Computed values

r2SCAN+rVV10 with HSE06 band edges gives Ni replacing Ge in rhombohedral Ge4Te3Se (space group R3m) (9b (0.16 0.84 0.33), allowed μ_i giving the lowest defect E_form) a formation energy with Fermi level at valence band top (charge +1) of 0.69 eV, a formation energy with Fermi level at valence band top (charge 0) of 0.42 eV, a formation energy with Fermi level at valence band top (charge -1) of 0.73 eV and a formation energy with Fermi level at valence band top (charge -2) of 0.82 eV.

r²SCAN predicts that a (010)-oriented surface of monoclinic Sr13Si14O (space group C2/m) (outermost layer Sr13Si14O, subsurface Sr13Si14O) has a tensile surface stress averaged over directions of 0.5 N/m.